First-principles data

formula & space group & system & functional & remark & result \\
\hline
clean Ru(0001) surface & - & surface Ru atom (bonded to H and 9 Ru, and to C of the adsorbate; level with the adsorbate-free surface's top heavy atom; one of 3 alike) beside reacted RuCp2 (split into C10H9Ru (on Ru) and H (on Ru)), 0.99 nm⁻² coverage & r2SCAN+rVV10 & other products may be lower & bond length Ru-H 1.88 Å; shortest bond length Ru-Ru 2.58 Å; longest bond length Ru-Ru 2.80 Å; bond length Ru-C (to the adsorbate) 2.28 Å \\
ZrSi$_{2}$ (zirconium disilicide) & Cmcm & (110) surface, outer planes as cut: Zr/Zr/Si/Si at depths of 0.0/0.8/1.3/2.0 Å, axes: 3.7 × 14.8 × 3.7 Å & RPBE//rev-vdW-DF2 & not checked against measurements & surface energy (at mid-range chemical potentials) 2.47 J/m2 \\
a-InGaZnO$_{4}$ model prepared by cooling at 270 K/ps & - & Zn atom (bonded to 4 O; 3.11 Å from the defect) at interstitial H (charge -1; as a hydroxyl; nearest metals Ga at 2.4 Å, In at 2.5 Å, Zn at 2.6 Å, In at 2.7 Å and Zn at 2.7 Å) & HSE06 on r2SCAN geometries & such values missed their lab check; a learned potential made the glass; it may ionize in a larger cell; metals trap two of the electrons, and in HSE06 such forms are almost never as stable as charge +1; includes a lasting rearrangement of the glass & quadrupole coupling C_Q of ⁶⁷Zn -17.0 MHz \\
tin on the Ru sublattice at the Σ3 (112)[1$\bar{1}$0] symmetric tilt grain boundary in RuAl with the CsCl structure & - & 4.59 solutes per nm² of boundary & PBEsol + Landauer transport & the same calculation in r2SCAN missed its lab check on pure metals' clean boundaries; the solute changed the boundary's structure; may not be converged & specific resistance added to the clean boundary's 1.21 fΩ m²; specific resistance 1.83 fΩ m²; mean electron reflection probability 71.4 %; Landauer conductance per area 0.3903 ×10¹⁵ S/m² \\
gas-phase dissociative electron attachment e⁻ + HfCp2Me2 → HfCp2Me⁻ + CH3 & - & - & ωB97M-V//ωB97X-D3(BJ) & not checked against measurements & thermochemical threshold energy at 0 K 2.86 eV \\
amorphous In-Ga-Zn oxide (In:Ga:Zn = 4:2:3) & - & O atom (bonded to 2 In and 2 Zn; 3.54 Å from the defect) at interstitial H (charge +1; as a hydroxyl; nearest metals Zn at 2.5 Å, In at 2.6 Å, Ga at 2.6 Å, In at 3.3 Å and Ga at 3.4 Å) & HSE06 on r2SCAN geometries & such values missed their lab check; a learned potential made the glass; includes a lasting rearrangement of the glass & quadrupole coupling C_Q of ¹⁷O 2.41 MHz \\
monolayer of HfS$_{2}$ stacked on an identically oriented ZrS$_{2}$ monolayer in the AbC BcA arrangement & - & stacking sequence read from the bottom up, capital letters denote anions, lattice-matched by strain & rev-vdW-DF2 with spin-orbit coupling & not checked against measurements & valence band maximum relative to the vacuum above (at Γ) -6.459 eV; share of the valence band maximum on layer 1 from the bottom 40 %; share of the valence band maximum on layer 2 from the bottom 60 %; conduction band minimum relative to the vacuum above (at M) -5.556 eV; share of the conduction band minimum on layer 1 from the bottom 79 %; share of the conduction band minimum on layer 2 from the bottom 21 % \\
attack of OH⁻ in water that splits the Si–O bond of the anionic borosilicate glass model cluster [SiF$_{3}$–OB(OH)$_{3}$]⁻ & - & with 3 extra explicit water molecules and 1 M etchant, via an associative route other than the lowest route identified & ωB97M-V/SMD//B3LYP-D4 & this method missed its lab check; continuum solvation is poor at so high a charge & Gibbs energy barrier at 25 °C (largest rise from the reactants or any minimum reached first) 62.7 kJ/mol \\
CaPtSi & P21/c & r2SCAN structure, axes b < a < c & PBEsol + Boltzmann transport with a constant relaxation time & the same calculation in r2SCAN missed its lab check on Hall coefficients for a constant mean free path; a component's sign depends on the scattering that is assumed & ordinary weak-field Hall coefficient at 295 K (negative if electron-like) (averaged over directions) 6.96 ×10⁻¹⁰ m³/C \\
beta-silicon nitride & P6$_{3}$/m & hydrogen interstitial defect next to carbon substituting for silicon, M$_{tot}$ = 1 μ_B at q = -2, M$_{tot}$ = 0 μ_B at q = -3, metastable state at q = -3 & HSE06 & it has rearranged away from the named sites; one charge is never the lowest (negative U); such values missed their lab check & relaxation energy (charge -2, from the geometry of charge -3) 1.83 eV; Huang Rhys factor (charge -2, from the geometry of charge -3) 34; effective phonon energy (charge -2, along the -2/-3 configuration coordinate) 50 meV; relaxation energy (charge -3, from the geometry of charge -2) 1.85 eV; Huang Rhys factor (charge -3, from the geometry of charge -2) 23; effective phonon energy (charge -3, along the -2/-3 configuration coordinate) 77 meV \\
reaction Rh(C2H4)(Cp)* → Rh(C2H4)* + (Cp)* on Al/Rh-terminated RhAl(110) & - & - & harmonic transition-state theory on rev-vdW-DF2 & this method missed its lab check on barriers & log10 of the forward rate constant in s⁻¹ (200 °C) 9.7; log10 of the forward rate constant in s⁻¹ (300 °C) 10.5; log10 of the forward rate constant in s⁻¹ (400 °C) 11.0; log10 of the backward rate constant in s⁻¹ (300 °C, per site at unit coverages) 9.9 \\
reaction MoF6(g) + 3/4 Si2Cl6(g) + 9/4 H2(g) → Mo(s) + 3/2 SiF4(g) + 9/2 HCl(g) & - & - & optB88-vdW//rev-vdW-DF2 & this method missed its lab check, putting depositions too far uphill & electronic reaction energy -2.48 eV; reaction free energy with each gas at 1 bar (200 °C) -3.86 eV; reaction free energy with each gas at 1 bar (300 °C) -4.15 eV; reaction free energy with each gas at 1 bar (400 °C) -4.43 eV \\
m-ZrO$_{2}$(010) with TiN(001) top and bottom electrodes and 5.5 additional O atoms per nm² & - & N atom (bonded to 6 Ti at 2.10 to 2.20 Å; 2.9 Å from the defect's centre; 4.3 Å into the electrode from the electrode's outer plane) at O on N's site (4.3 Å into the electrode from the electrode's outer plane) in a stack & LAK ΔSCF on r2SCAN geometries & atoms' shifts narrowly missed their lab check; one small model of the interface & core-level N 1s binding energy (from the Fermi level, calibrated to one measured line) 397.07 eV; core-level N 1s binding-energy shift (relative to the mean line inside the electrode without the defect) -0.05 eV \\
F_O in amorphous In-Zn oxide (In:Zn = 1:2) & - & O site, originally CN = 4 with r(O–In) = 2.11, 2.13, 2.26, 2.32 Å & r²SCAN & a learned potential made the glass; not checked against measurements; one site in one model; includes a lasting rearrangement of the glass & reaction energy of filling the O vacancy (negative if favourable) (from ½F2, charge 0 when empty and +1 when filled, Fermi level at the conduction band minimum) -4.57 eV; reaction energy of filling the O vacancy (negative if favourable) (from ½F2, charge +2 when empty and +1 when filled, Fermi level at the conduction band minimum) -4.41 eV \\
bare W(110) & - & tetrakis(dimethylamido)hafnium adsorbed on a full inhibitor layer of 3-hexyne (bound by hexyne → C6H9* + ½ H2; 3.4 per nm²), less one molecule per cell,, 1.48 nm² cell & rev-vdW-DF2//r2SCAN+rVV10 & not checked against measurements & molecular adsorption energy (negative if bound) -0.73 eV \\
gaseous Rh(SiH3)2Cl(CO)2 & - & - & ωB97X-D3(BJ) & - & dipole moment 3.46 D \\
gaseous AuF & - & name: gold monofluoride & binary-encounter-Bethe (BEB) theory on Hartree-Fock orbitals with an ωB97M-V threshold & not checked against measurements; its ionization threshold is unsure; Hartree-Fock's electronic state may differ from DFT's & peak total electron-impact ionization cross section 6.84 Å²; electron energy at the peak of the ionization cross section 93 eV \\
Ni3Si & Pm-3m & Si on Ni's site & r2SCAN + dilute-defect thermodynamics & not checked against measurements; uses lower magnetic states in which it wasn't relaxed & effective (Arrhenius) formation energy at 300 °C (stoichiometric crystal) 0.99 eV; effective (Arrhenius) formation energy at 300 °C (0.2 at.% excess Ni) 1.99 eV; effective (Arrhenius) formation energy at 300 °C (0.2 at.% excess Si) 0.00 eV \\
hydroxylated bixbyite Y2O3(111), with 3.1 bridging OH per nm² & - & C atom (in C6H6N; bonded to H and 2 C; C-C 1.38 to 1.40 Å; one of 2 alike) of the adsorbed product of the step OH* + aniline → NHPh* + H2O, coverage 0.52 per nm² & PBEsol ΔSCF on r2SCAN+rVV10 geometries & its lab check passed, but had no case like this; the product may have lower forms & core-level C 1s binding energy (from the vacuum level of the adsorbate-free surface, calibrated to one measured line) 288.94 eV \\
the reaction CHCHCHCCH* → CHCHCCH* + CH* on Si-terminated IrSi(011) (axes b < a < c) & - & - & harmonic transition-state theory on optB88-vdW//rev-vdW-DF2 & the same calculation in rev-vdW-DF2 missed its lab check on barriers & log10 of the forward rate constant in s⁻¹ (200 °C) -2.5; log10 of the forward rate constant in s⁻¹ (300 °C) 0.3; log10 of the forward rate constant in s⁻¹ (400 °C) 2.2; log10 of the backward rate constant in s⁻¹ (300 °C, per site at unit coverages) 5.9 \\
free-standing 2H-WS$_{2}$ monolayer with P replacing one S atom and a neighbouring S atom missing from the same plane & - & - & dielectric-dependent range-separated hybrid r2SCAN & a charge is only barely stable & most stable charge with Fermi level in mid gap -1 e; highest stable charge 1 e; lowest stable charge -1 e \\
TiSi$_{2}$ (titanium disilicide) & Cmcm & F bound to the Ti vacancy & RPBE on rescaled r2SCAN geometries & not checked against measurements & log10 of the vacancies per host atom needed to trap half of the F (100 °C) -24.8; log10 of the vacancies per host atom needed to trap half of the F (400 °C) -14.0; log10 of the vacancies per host atom needed to trap half of the F (800 °C) -9.0 \\
Ru$_{2}$Al$_{3}$ & I4/mmm & nitrogen diffusing interstitially & r2SCAN+rVV10 on rescaled r2SCAN geometries & not checked against measurements; reaching this path from the most stable site may cost more & migration barrier for diffusion within the (001) plane (without zero-point energy) 1.42 eV; migration barrier for diffusion within the (001) plane (with zero-point energy from r2SCAN) 1.39 eV \\
Si_3≡C• defect near the interface of SiO$_{2}$ on the polar faces of 4H-SiC & - & 0.8 Å into the 4H-SiC from interface 2, the C face, (000-1), of 4H-SiC against SiO2, total charge 0, reaction: C• + H2 → C-H + H & r2SCAN+rVV10 & one path at one site in one model; the same calculation in HSE06 missed its lab check & forward barrier 0.05 eV \\
NbPd$_{2}$ & Immm & r2SCAN-optimized geometry with lattice parameters a < b < c & HSE06 & - & product ρλ of resistivity and mean free path (constant mean free path, along a) 6.37 ×10⁻¹⁶ Ω m²; product ρλ of resistivity and mean free path (constant mean free path, along b) 8.30 ×10⁻¹⁶ Ω m²; product ρλ of resistivity and mean free path (constant mean free path, along c) 15.4 ×10⁻¹⁶ Ω m²; product ρλ of resistivity and mean free path (constant mean free path, from the conductivity's mean over directions) 8.76 ×10⁻¹⁶ Ω m² \\
GaAs & F-43m & C on Ga's site at the Ga core of the 90° Shockley partial, Burgers vector 1/6⟨112⟩, line along ⟨110⟩, glide plane (111), core structure: glide set, with the double-period reconstruction, one defect per 16.0 Å of line & HSE06 on r2SCAN geometries & the same calculation in r2SCAN missed its lab check in Si; includes the potential of a charged line, which depends on the cell & binding energy to the dislocation (positive if they attract, Fermi level 0.45 eV above the valence band) 1.26 eV; binding energy to the dislocation (positive if they attract, Fermi level 1.19 eV above the valence band) 1.26 eV \\
β-ZrF$_{4}$ ($\bar{1}$11) surface & - & reaction ZrCl2* + 2 F* → Zr vacancy + ZrF2Cl2(g) at a top Zr atom (originally bonded to 6 F), periodic surface cell, 1.80 nm² in area & RPBE//r2SCAN+rVV10 & not checked against measurements & desorption energy of the etch product -0.09 eV \\
Nb on Mo's site beside an adatom of H in free-standing monolayer 2H-MoTe2 & - & - & HSE06 & the same atoms are lower as another defect; a lower bound, as the guest's own compounds aren't counted; not checked against measurements & formation energy when neutral (Mo-rich, with Nb from bcc Nb and H from H2 gas) -0.15 eV; formation energy when neutral (Te-rich, with Nb from bcc Nb and H from H2 gas) -1.15 eV \\
a-InGaZnO (In:Ga:Zn = 1:4:1) & - & O atom (bonded to 2 Ga and 1 Zn; 3.26 Å from the defect) at interstitial H (charge +1; as a hydroxyl; nearest metals In at 2.4 Å, Ga at 2.5 Å, Ga at 2.6 Å, Ga at 2.8 Å and Ga at 3.0 Å) & r²SCAN & not checked against measurements; a learned potential made the glass; without the cell's charged background, about 0.2 eV higher per unit of positive charge; with the core hole its sign may differ & initial-state O 1s binding-energy shift (relative to its element's mean in the defect-free film) 0.36 eV; initial-state O 1s binding-energy shift (relative to the same atom without the defect) 0.16 eV \\
interstitial N$_{2}$ molecule in a-InGaO with In:Ga = 2:1 & - & at a site next to a void, relaxing in charge state 0 to molecular N$_{2}$ with one N not bonded to any metal and the other bonded to In at 2.48 Å, Fermi level at the CBM, relative to N$_{2}$ gas & HSE06 (relaxed in HSE06) & a learned potential made the glass; not checked against measurements; without dispersion; one site in one model & formation energy (charge 0) 2.80 eV \\
HCl-dosed-and-adsorbed Si(100)(2×1)-H (one H atop each dimer atom, 2.5 HCl taken up per nm²) & - & removal of one surface atom as SiCl2(g), periodic surface cell, 1.18 nm² in area & HSE06//r2SCAN+rVV10 & not checked against measurements; a rebuilt layer, which a real surface needn't reach; an upper bound & removal energy (at the easiest site found, with any ligands taken from the surface) 1.65 eV \\
α-cristobalite SiO2(101) with 4.9 single silanols per nm² & - & C atom (in C4H11O3Si; bonded to 2 H, O and C; one of 2 alike) of the adsorbed product of the step O-Si(OEt)3* + H2O → O-Si(OH)(OEt)2* + EtOH (earlier: Si(OEt)4 binds at O-H and loses OEt as EtOH), coverage 0.61 per nm² & HSE06 ΔSCF on r2SCAN+rVV10 geometries & its lab check passed, but had no case like this; the product may have lower forms & core-level C 1s binding energy (from the vacuum level of the adsorbate-free surface, calibrated to one measured line) 292.22 eV \\